WTi (P2₁/m)
functional: GGA-PBEsol
shortest interatomic distance: 2.679 angstrom

CuNiSe₂S₂ (P2/m)
functional: GGA-PBEsol
shortest interatomic distance: 2.093 angstrom

thortveitite (scandium disilicate)
functional: DFT-LDA
shortest interatomic distance: 1.611 angstrom

CrCoSi₂ (P2₁)
functional: GGA-PBEsol
shortest interatomic distance: 2.254 angstrom

ThBaTe₄ (C2/m)
functional: r²SCAN
shortest interatomic distance: 2.780 angstrom

IrCo6 (C2/m)
functional: GGA-PBEsol
shortest interatomic distance: 2.423 angstrom

ordered Mg₀.₈Zn₀.₂O (C2/m)
functional: GGA-PBEsol
shortest interatomic distance: 2.094 angstrom

MgGeO₃ (magnesium metagermanate) (C2/m)
functional: GGA-PBEsol
shortest interatomic distance: 1.719 angstrom